Zr-doped InGaZnO<sub>4</sub> (R3m, 11.1% of In sites substituted, 1.4×10²¹ cm⁻³), crystal with Ga and Zn in separate layers, periodic array of neutral dopants, at the undoped r2SCAN lattice, no spin-orbit coupling / HSE06 on r2SCAN geometries (remark: not checked against measurements) / mean energy of the second-lowest Zr d level in the conduction band (above the valence band edge): 6.34 eV / bottom of the second-lowest Zr d level in the conduction band (above the valence band edge): 6.25 eV / top of the second-lowest Zr d level in the conduction band (above the valence band edge): 6.39 eV / filling of the second-lowest Zr d level in the conduction band: 0.0 % / share on Zr of the second-lowest Zr d level in the conduction band: 66 %
Zr-doped InGaZnO<sub>4</sub> (R3m, 25% of Zn sites substituted, 3.1×10²¹ cm⁻³), crystal with Ga and Zn in separate layers, periodic array of neutral dopants, at the undoped r2SCAN lattice, no spin-orbit coupling / TASK on r2SCAN geometries (remark: not checked against measurements; the valence band edge is ill-defined) / mean energy of the second-lowest Zr d level in the conduction band (above the valence band edge): 5.39 eV / bottom of the second-lowest Zr d level in the conduction band (above the valence band edge): 5.18 eV / top of the second-lowest Zr d level in the conduction band (above the valence band edge): 5.75 eV / filling of the second-lowest Zr d level in the conduction band: 0.0 % / share on Zr of the second-lowest Zr d level in the conduction band: 69 %